| formula | system | method | remark | mean size of the quadrupole coupling C_Q of ⁷¹Ga (over all) [MHz] | mean size of the quadrupole coupling C_Q of ⁷¹Ga (over the 18 bonded to 4 O) [MHz] | mean size of the quadrupole coupling C_Q of ⁷¹Ga (over the 6 bonded to 5 O) [MHz] |
|---|---|---|---|---|---|---|
| low-density amorphous InGaZnO$_{4}$ (4.75 g/cm³) | 24 Ga atoms, quenched structure 7, no defects | HSE06 on r2SCAN geometries | such values missed their lab check; a learned potential made the glass | 17.7 | 18.2 | 16.1 |